DFT results

ZnAl in Pm-3m by WC => density of states N(E) averaged over approximately E$_{F}$ ± 0.2 eV 0.359 states/eV per atom, ⟨v$_{F}$⟩ 16.71 10⁵ m/s
rhombohedral arsenic triiodide in #148, [1$\bar{1}$00] axis strained uniaxially by +0.8% by r2SCAN+D3(BJ) (remark: doubtful) => mean NN distance 2.666 Å, minimum distance from As to its nearest neighbors 2.665 Å, distance from arsenic to the furthest atom in its first coordination sphere 3.229 Å